We ran LDA+U on TlMgZnBO₃Br₂ (R3, #146) and found that its calculated E_gap is 2.90 eV.